Simulation summary

With hybrid DFT (HSE06), we obtain for interstitial B near the a-SiO₂/a-InGaZnO₄ interface (0.6 Å from interface 2 in a-SiO₂, bonded to 3 O for q = +3 and to 3 O for q = +1) (remark: one site in one model; one charge is only metastable; includes a wider rearrangement of the stack; the defect moves or rebonds away from this site; not converged with the cell's size; an unsure charge correction; this method missed its lab check) an E_t − E_v (+3/+2), a-InGaZnO₄ of 4.85 eV, a depth of the (+3/+2) defect level below the conduction band edge of amorphous InGaZnO₄ of -2.23 eV, an E_t − E_v (+3/+2), a-SiO₂ of 5.97 eV, a depth of the (+3/+2) defect level below the conduction band edge of amorphous SiO₂ of 1.50 eV, an E_t − E_v (+3/+1), a-InGaZnO₄ of 3.23 eV and a depth of the (+3/+1) defect level below the conduction band edge of amorphous InGaZnO₄ of -0.61 eV.